Computed values

r²SCAN predicts that GaCuRuSc (F4̄3m) has an interband ε2 (0.5 eV) of 43, an interband ε2 (0.75 eV) of 55, an interband ε2 (1 eV) of 30, an interband ε2 (1.25 eV) of 12, an interband ε2 (1.5 eV) of 12 and an interband ε2 (2 eV) of 12.

r²SCAN predicts that Au₄Mg₄Sr₃ (Immm) has an interband ε2 (0.5 eV) of 95, an interband ε2 (0.75 eV) of 69, an interband ε2 (1 eV) of 44, an interband ε2 (1.25 eV) of 32, an interband ε2 (1.5 eV) of 21 and an interband ε2 (2 eV) of 10.